Simulation summary

1. amorphous InGaZnO4 generated with a cooling rate of 3 K/ps, In atom (bonded to 4 O; 3.44 Å from the defect) at an O vacancy holding two H (charge +2; as one H on metal and a hydroxyl; the missing O was bonded to 3 Ga; nearest metals Ga at 1.6 Å, Ga at 2.1 Å, Ga at 2.7 Å, Ga at 2.9 Å and In at 3.4 Å): r2SCAN meta-GGA (remark: such values missed their lab check, which had only other elements; a learned potential made the glass; includes a lasting rearrangement of the glass) ¹¹⁵In C_Q -163 MHz, asymmetry parameter η of the electric field gradient tensor 0.72